DFT results

We ran HSE06 on a FeSnP₂O₈(001) slab (P2₁/m, no. 11) (O termination above P, from the bulk band edges) and found that its ionization potential (IP) is 8.76 eV.